Computed values

GaAs [No. 216], nickel on the gallium sublattice at the As-core 90° Shockley partial dislocation, Burgers vector 1/6⟨112⟩, line along ⟨110⟩, glide plane (111), core structure: glide set, with the double-period reconstruction, one defect per 16.0 Å of line by DFT (r2SCAN) (remark: not checked against measurements) => transition level above the bulk valence band (0/-1, in the bulk) 0.29 eV